Relaxed structures from a DFT study of an O vacancy near the interface of orthorhombic HfO2(100) on amorphous Al2O3

They can include metastable forms and reference structures, such as a clean host or a free molecule. Learned potentials proposed many of the starting structures, and made any amorphous part.

A periodic cell (Al108Hf100O361), relaxed in HSE06:
569
Lattice="11.312 11.2991 0 -11.2096 11.2991 0 0 0 24.4026" pbc="T T T"
O -4.12 15.251 0.019
O 7.143 15.254 0.039
O 1.398 3.414 0.126
O -7.65 8.151 0.108
O 3.607 8.161 0.122
O -3.776 8.673 0.109
O 7.474 8.685 0.125
O -6.768 10.738 0.08
O 4.491 10.74 0.097
O -5.029 12.893 0.079
O 6.233 12.89 0.095
O -2.666 6.098 0.161
O 1.423 14.704 0.158
O -6.532 15.776 0.233
O 4.73 15.775 0.234
O -2.623 17.401 0.162
O -1.212 10.05 0.367
O 10.049 10.05 0.375
O -0.164 6.466 0.517
O -9.437 10.966 0.514
O 1.819 10.967 0.53
O -2.24 13.487 0.504
O 9.002 13.484 0.488
O -0.12 17.762 0.526
Hf -4.862 11.068 0.93
Hf 6.404 11.064 0.946
Hf 4.132 6.371 1.048
Hf -2.428 4.241 1.134
Hf -9.309 12.971 1.095
Hf 1.952 12.968 1.123
Hf -2.384 15.538 1.131
Hf 4.185 17.668 1.051
Hf -0.201 8.33 1.213
Hf -0.149 19.627 1.215
Hf 1.075 5.066 1.389
Hf 1.117 16.368 1.413
Hf -3.735 7.195 1.495
Hf -8.014 9.701 1.451
Hf 3.245 9.707 1.47
Hf -1.367 11.923 1.545
Hf 9.897 11.925 1.546
Hf -5.69 14.328 1.452
Hf 5.573 14.331 1.46
Hf -3.684 18.498 1.502
O -7.447 13.103 1.805
O 3.816 13.107 1.819
O -3.116 10.907 1.961
O 8.149 10.91 1.971
O -0.652 4.035 2.065
O 1.539 8.569 2.07
O -0.612 15.342 2.078
O 1.593 19.863 2.068
O -5.353 6.159 2.223
O 5.904 6.165 2.224
O -1.833 7.908 2.401
O -6.17 10.183 2.446
O -1.781 19.208 2.408
O 0.441 1.153 2.474
O 2.799 5.634 2.498
O 5.09 10.184 2.461
O 0.484 12.451 2.482
O -3.916 14.708 2.539
O 7.349 14.708 2.548
O 2.854 16.932 2.514
O 1.636 3.391 2.746
O -7.401 7.97 2.714
O 3.856 7.972 2.72
O -5.163 12.509 2.676
O 6.1 12.509 2.685
O -2.918 5.65 2.776
O -0.711 10.236 2.838
O 1.682 14.688 2.762
O -2.87 16.95 2.779
O -0.658 21.54 2.838
O 0.401 6.368 3.108
O -4.167 8.513 3.108
O 7.095 8.516 3.115
O -8.597 10.877 3.132
O 2.661 10.889 3.14
O 0.454 17.668 3.118
O -1.832 13.059 3.218
O 9.433 13.065 3.214
O -6.328 15.23 3.216
O 4.934 15.23 3.225
Hf -2.479 9.623 3.682
Hf 8.786 9.625 3.688
Hf -6.871 11.932 3.7
Hf 4.393 11.937 3.712
Hf -0.14 2.886 3.753
Hf -4.679 5.109 3.843
Hf 2.116 7.401 3.767
Hf -0.097 14.185 3.76
Hf -4.631 16.409 3.841
Hf 2.172 18.701 3.769
Hf 3.067 4.069 4.095
Hf -1.404 6.34 4.063
Hf -5.942 8.615 4.078
Hf 5.319 8.616 4.082
Hf -10.441 10.853 4.091
Hf 0.813 10.854 4.097
Hf -3.674 13.13 4.064
Hf 7.59 13.131 4.068
Hf 3.119 15.37 4.105
Hf -1.356 17.639 4.067
O 0.955 8.818 4.649
O -3.558 11.064 4.623
O 7.705 11.066 4.628
O -8.036 13.307 4.618
O 3.227 13.31 4.627
O 1.007 20.117 4.649
O -1.285 4.312 4.659
O -5.822 6.578 4.697
O 5.439 6.58 4.695
O -1.238 15.611 4.665
O 0.161 1.291 5.108
O 2.416 5.814 5.101
O -2.07 8.083 5.068
O -6.576 10.362 5.098
O 4.683 10.363 5.106
O 0.21 12.592 5.114
O 2.466 17.117 5.115
O -2.019 19.381 5.072
O -4.292 14.83 5.165
O 6.968 14.831 5.171
O -5.425 12.594 5.341
O 5.837 12.595 5.346
O 1.311 3.54 5.372
O -3.192 5.81 5.356
O -7.709 8.093 5.355
O 3.549 8.092 5.357
O -0.923 10.336 5.408
O 10.337 10.335 5.406
O 1.361 14.84 5.381
O -3.143 17.109 5.356
O -0.183 6.553 5.809
O -4.668 8.826 5.804
O 6.592 8.827 5.808
O -9.177 11.052 5.834
O 2.081 11.053 5.837
O -2.411 13.323 5.824
O 8.853 13.324 5.824
O -6.887 15.581 5.835
O 4.372 15.583 5.843
O -0.134 17.85 5.814
Hf -2.549 4.07 6.389
Hf 4.213 6.339 6.382
Hf -0.296 8.6 6.377
Hf -4.774 10.859 6.366
Hf 6.487 10.86 6.37
Hf -9.264 13.084 6.378
Hf 1.996 13.084 6.384
Hf -2.498 15.369 6.39
Hf 4.263 17.639 6.387
Hf -0.243 19.898 6.377
Hf 0.96 5.122 6.707
Hf -3.526 7.39 6.7
Hf -8.01 9.656 6.728
Hf 3.251 9.656 6.729
Hf -1.269 11.912 6.711
Hf 9.993 11.911 6.709
Hf -5.736 14.158 6.727
Hf 5.525 14.159 6.733
Hf 1.012 16.422 6.714
Hf -3.475 18.69 6.702
O -5.207 6.231 7.25
O 6.054 6.231 7.247
O -0.726 3.962 7.293
O 1.527 8.549 7.289
O -2.977 10.772 7.3
O 8.286 10.774 7.301
O -7.443 13 7.29
O 3.818 12.999 7.294
O -0.675 15.261 7.295
O 1.581 19.843 7.289
O 0.467 1.115 7.713
O 2.728 5.649 7.677
O -1.76 7.925 7.742
O 0.517 12.413 7.717
O -3.965 14.701 7.742
O 7.297 14.702 7.746
O 2.785 16.945 7.696
O -1.707 19.224 7.743
O -6.215 10.167 7.774
O 5.046 10.167 7.778
O 1.613 3.372 8.017
O -2.838 5.644 7.961
O -7.367 7.917 7.972
O 3.894 7.917 7.969
O -0.644 10.159 8.002
O -5.083 12.44 8.006
O 6.179 12.44 8.007
O 1.664 14.672 8.025
O -2.787 16.944 7.96
O -0.59 21.457 7.999
O 0.392 6.258 8.443
O 0.446 17.557 8.448
O -4.099 8.474 8.451
O 7.162 8.475 8.452
O -8.561 10.752 8.493
O 2.699 10.753 8.497
O -1.832 13.048 8.477
O 9.431 13.048 8.477
O -6.31 15.259 8.475
O 4.949 15.257 8.482
Hf -0.187 2.844 9.017
Hf -4.653 5.128 8.988
Hf 2.123 7.351 8.976
Hf -2.432 9.669 9.049
Hf 8.83 9.67 9.048
Hf -6.83 11.867 9.022
Hf 4.43 11.869 9.024
Hf -0.137 14.143 9.02
Hf -4.601 16.428 8.985
Hf 2.174 18.651 8.981
Hf 3.097 3.981 9.341
Hf -1.411 6.359 9.336
Hf -10.427 10.764 9.284
Hf 0.833 10.76 9.286
Hf -1.36 17.656 9.335
Hf -5.887 8.534 9.386
Hf 5.371 8.537 9.384
Hf -3.632 13.13 9.405
Hf 7.63 13.128 9.406
Hf 3.146 15.287 9.35
O -5.907 6.495 9.817
O 5.357 6.498 9.812
O 0.938 8.755 9.909
O -8.022 13.244 9.918
O 3.24 13.248 9.922
O 0.991 20.058 9.907
O -1.224 4.333 9.988
O -3.569 11.106 9.96
O 7.689 11.104 9.96
O -1.177 15.631 9.982
O 2.457 5.713 10.193
O 2.493 17.016 10.222
O 0.198 1.19 10.276
O 0.249 12.489 10.278
O -4.219 14.871 10.329
O 7.036 14.87 10.334
O -1.999 8.089 10.393
O -1.946 19.385 10.392
O -3.23 5.853 10.517
O -6.532 10.299 10.483
O 4.727 10.301 10.486
O -3.176 17.151 10.514
O -7.746 8.029 10.632
O 3.513 8.034 10.626
O -0.984 10.382 10.604
O 10.273 10.383 10.598
O 1.305 3.46 10.684
O -5.491 12.63 10.687
O 5.77 12.629 10.683
O 1.357 14.761 10.692
O -4.528 8.847 11.002
O 6.729 8.846 11.005
O -0.201 6.583 11.17
O -9.163 10.881 11.176
O 2.094 10.878 11.184
O -2.363 13.312 11.154
O 8.894 13.312 11.156
O -6.872 15.516 11.208
O 4.386 15.523 11.212
O -0.142 17.882 11.172
Hf -9.341 12.856 11.493
Hf 1.919 12.853 11.493
Hf -2.673 4.135 11.627
Hf 4.082 6.253 11.587
Hf -0.246 8.705 11.626
Hf -2.618 15.433 11.624
Hf 4.136 17.556 11.601
Hf -0.198 20.006 11.622
Hf -4.769 10.811 11.678
Hf 6.487 10.809 11.678
Hf 0.776 5.016 11.873
Hf -3.42 7.38 11.94
Hf 0.846 16.326 11.878
Hf -3.372 18.674 11.936
Hf -7.884 9.507 12.088
Hf 3.378 9.503 12.096
Hf -1.24 11.899 12.15
Hf 10.019 11.902 12.151
Hf -5.897 14.025 12.198
Hf 5.366 14.023 12.189
O -5.379 6.782 12.332
O 5.883 6.768 12.327
O -0.872 4.079 12.643
O -0.808 15.385 12.634
O 2.339 5.91 12.655
O -2.868 10.626 12.673
O 8.388 10.627 12.677
O -7.81 13.254 12.729
O 3.447 13.255 12.73
O 2.41 17.193 12.709
O 1.486 8.497 12.771
O 1.543 19.794 12.759
O 0.395 1.619 12.899
O 0.448 12.919 12.903
O -4.123 14.675 12.939
O 7.138 14.67 12.942
O -2.963 5.678 13.073
O -1.619 8.051 13.099
O -0.209 10.298 13.099
O -2.91 16.973 13.071
O -1.574 19.351 13.091
O -0.149 21.599 13.079
O -6.069 9.772 13.158
O 5.189 9.777 13.162
O -5.108 12.215 13.182
O 6.132 12.218 13.178
O -7.457 7.682 13.399
O 3.804 7.68 13.375
O -3.895 8.212 13.817
O 7.356 8.197 13.817
O -1.861 1.928 13.902
Al -0.327 2.951 13.931
O 1.363 3.851 13.852
Al 5.602 7.733 13.866
Al -5.651 7.753 13.871
O -8.407 10.4 13.873
O 2.848 10.384 13.893
O -1.817 13.235 13.894
Al -0.285 14.249 13.921
O 1.412 15.153 13.875
Al 2.103 7.11 14.001
Al -2.604 9.467 14.049
Al 2.151 18.431 14.015
Al 8.628 9.465 14.05
O -6.803 15.062 14.127
O 4.452 15.063 14.114
Al 2.879 2.88 14.152
Al 1.181 9.851 14.181
Al 2.927 14.173 14.156
Al 1.236 21.172 14.163
Al -3.322 14.003 14.336
Al 7.943 13.993 14.336
O 0.303 6.324 14.413
O 0.362 17.635 14.425
Al -3.6 5.704 14.717
Al -1.12 7.31 14.703
Al -3.562 17.006 14.71
Al -1.075 18.621 14.696
O -5.349 6.045 14.782
O 5.895 6.038 14.786
Al -4.829 11.62 14.806
Al 6.391 11.619 14.803
Al -7.062 9.907 14.974
Al 4.18 9.879 14.993
Al 4.416 5.151 15.191
O 2.731 5.79 15.227
O -3.49 10.51 15.239
O 7.726 10.504 15.233
Al 4.509 16.434 15.177
O 1.583 8.354 15.275
O 2.797 17.086 15.331
O 1.62 19.686 15.26
O -3.187 4.106 15.392
Al 1.01 4.949 15.373
O -1.246 8.998 15.383
O -3.15 15.412 15.397
Al 1.016 16.236 15.373
O -1.223 20.314 15.364
O -6.012 8.484 15.465
O 5.238 8.465 15.46
O -4.251 13.104 15.476
O 6.998 13.097 15.469
O -8.899 13.405 15.523
O 2.369 13.399 15.53
O -0.466 3.846 15.571
O -10.499 10.934 15.602
O 0.779 10.913 15.63
O -0.442 15.139 15.562
O -2.366 6.561 15.715
O -2.319 17.862 15.702
O -6.211 11.275 15.774
O 5.015 11.265 15.783
O 3.232 9.822 16.536
O -8.039 9.902 16.493
Al -9.565 12.194 16.478
Al 1.692 12.196 16.485
Al -1.906 3.965 16.628
Al -0.261 9.883 16.586
Al -1.871 15.267 16.632
Al -0.25 21.224 16.555
Al 2.23 8.495 16.936
Al -3.065 10.257 16.933
Al 8.159 10.263 16.925
O 4.472 16.16 16.93
Al 2.246 19.907 16.917
O 4.4 4.872 16.951
Al -5.163 8.11 16.97
Al 6.102 8.096 16.956
O 1.185 5.214 17.213
Al -3.916 13.281 17.165
Al 7.342 13.283 17.157
O 1.2 16.514 17.196
O -2.222 2.31 17.25
O -3.425 8.586 17.304
O 7.831 8.585 17.285
O -2.167 13.609 17.254
O -4.635 6.427 17.411
O -1.462 10.831 17.441
O 9.757 10.853 17.416
Al 2.954 16.941 17.447
O -4.581 17.723 17.403
Al 4.312 10.925 17.466
Al -6.935 10.959 17.458
Al -2.731 6.844 17.644
Al -2.679 18.15 17.621
O 0.457 1.363 17.721
O -3.93 11.59 17.732
O 7.296 11.593 17.735
O 0.516 12.684 17.734
O 3.13 18.658 17.741
Al 2.919 5.481 17.756
O 0.75 9.076 17.805
O -8.428 11.941 17.822
O 2.834 11.929 17.825
O 0.759 20.439 17.782
O 3.096 7.257 17.864
O -5.931 9.384 17.894
O 5.35 9.366 17.89
O -4.788 14.506 17.911
O 6.46 14.501 17.892
Al -5.296 16.14 17.878
Al 5.958 16.137 17.892
O -2.286 5.053 17.966
O -2.25 16.358 17.964
Al -1.147 12.485 18.192
Al 10.111 12.485 18.187
O -0.933 18.437 18.235
O -0.957 7.115 18.269
Al 0.209 5.801 18.579
Al 0.253 17.135 18.569
O 5.058 11.489 19.038
O -6.179 11.581 18.985
Al -9.58 12.376 19.139
Al 1.69 12.406 19.141
Al 0.068 8.279 19.307
O 3.142 16.635 19.271
Al 0.087 19.617 19.281
Al -4.353 11.408 19.441
O 1.256 6.907 19.511
Al 6.94 11.399 19.456
O 1.253 18.281 19.462
Al -6.287 9.207 19.58
Al 5.006 9.287 19.582
O -5.454 16.262 19.641
O -1.13 2.103 19.745
O 1.641 2.807 19.72
O -3.308 6.785 19.704
O -1.082 13.413 19.749
O 1.701 14.158 19.707
O 5.873 16.232 19.656
O -3.284 18.089 19.713
Al 3.092 18.525 19.727
O -0.462 4.712 19.777
Al 3.029 7.429 19.823
O -6.293 7.467 19.842
O -8.062 9.174 19.809
O 3.211 9.272 19.806
O -0.419 16.033 19.765
Al -2.26 5.125 19.946
O 4.942 7.529 19.89
O -10.744 11.138 19.946
Al -2.225 16.439 19.941
O 0.524 11.156 19.96
O -2.49 11.476 20.009
O 8.777 11.473 20.008
Al 3.021 3.938 20.063
O -1.445 8.866 20.139
O -1.43 20.173 20.126
Al 3.08 15.179 20.218
O -3.19 3.693 20.3
Al -4.985 6.449 20.323
Al 6.246 6.469 20.324
O -4.866 9.979 20.336
O -4.454 12.931 20.341
O 6.804 12.922 20.338
O -6.81 14.136 20.274
O 4.473 14.128 20.29
O -3.164 15.011 20.29
Al 0.072 3.173 20.394
O 6.446 9.976 20.361
Al -6.801 12.389 20.413
Al 4.479 12.381 20.436
Al 0.115 14.498 20.389
Al -5.011 14.682 20.422
Al 6.286 14.676 20.45
O -8.471 11.84 20.484
O 2.784 11.9 20.507
Al -1.064 10.567 20.637
Al 10.207 10.556 20.647
Al -2.675 13.287 20.613
Al 8.6 13.272 20.619
Al -9.218 10.206 20.725
Al 2.03 10.265 20.743
O 0.868 8.892 20.941
O 0.864 20.211 20.957
Al -2.392 7.672 21.13
Al -2.354 18.976 21.13
O -1.983 5.977 21.56
O -1.939 17.281 21.557
O 2.496 4.316 21.843
O 3.013 7.209 21.78
O 3.072 18.454 21.784
O -6.232 11.613 21.938
O 2.551 15.584 21.912
O -3.547 8.691 22.023
O 7.713 8.69 22.047
O 5.034 11.607 21.955
O 0.211 2.748 22.101
O -4.873 6.243 22.06
Al -4.965 10.271 22.084
Al 6.311 10.273 22.105
O 0.252 14.052 22.095
O -4.844 17.552 22.058
O -5.053 14.825 22.244
O 6.236 14.808 22.265
O 0.463 6.352 22.423
Al 0.272 8.105 22.392
O -8.497 10.071 22.4
O 2.758 10.103 22.41
O -0.982 10.535 22.385
O 10.259 10.545 22.397
O -2.529 13.375 22.385
O 8.749 13.364 22.386
O 0.514 17.632 22.433
Al 0.324 19.388 22.396
O -5.989 8.871 22.532
Al 2.124 5.897 22.597
O 5.27 8.887 22.551
Al 2.174 17.188 22.631
Al 1.807 3 22.849
Al -7.686 8.528 22.785
Al 3.571 8.564 22.814
O -1.433 7.974 22.891
Al 1.822 14.281 22.895
O -1.382 19.269 22.896
Al -4.701 7.762 23.094
Al 6.553 7.767 23.104
Al -7.581 11.45 23.087
Al 3.689 11.466 23.112
Al -1.237 5.996 23.282
Al -3.999 13.8 23.329
Al -1.195 17.295 23.283
Al -1.111 2.474 23.4
Al -2.451 9.556 23.387
Al 8.814 9.559 23.396
O -3.859 10.843 23.372
O 7.41 10.853 23.388
O -8.482 12.916 23.373
O 2.778 12.921 23.4
Al -1.077 13.773 23.405
Al 7.303 13.788 23.37
Al -5.198 16.275 23.38
Al 6.075 16.269 23.387
O -1.255 4.223 23.769
O 0.826 8.918 23.815
Al 0.268 10.658 23.795
O -1.211 15.524 23.767
O 0.87 20.212 23.819
Al 0.315 21.953 23.792
O -0.147 1.11 24.217
O -0.096 12.408 24.207
O 2.434 5.832 24.324
O -5.367 6.667 24.313
O 5.889 6.668 24.315
O 2.475 17.121 24.355
